Q: What does r2SCAN+rVV10 give for a shorted FeCAP made of (111)-oriented Pca21 ZrO2 and Ru(0001) electrodes (6 cation planes thick, hcp Ru strained to fit the film, abrupt single-domain model, polarization counted from cubic fluorite, with 1/2 O removed and 1/2 F added for each outermost cation at its top interface, polarized away from the top interface, at the interface that the polarization points away from) (remark: not checked against measurements)?
A: The greatest height of the film's O beyond its outermost cations is 0.83 Å.